r2SCAN meta-GGA run on YPtAs (space group #194) finished: absorptive part ε_2 of the interband dielectric function averaged from 800 to 2500 nm = 22
r2SCAN meta-GGA run on WPt12Cu3 (space group #123) finished: absorptive part ε_2 of the interband dielectric function averaged from 800 to 2500 nm = 88
r2SCAN meta-GGA run on Ti5B6 (space group Cmmm) finished: absorptive part ε_2 of the interband dielectric function averaged from 800 to 2500 nm = 24
r2SCAN meta-GGA run on LaPdGeSi2 (space group I4mm) finished: absorptive part ε_2 of the interband dielectric function averaged from 800 to 2500 nm = 32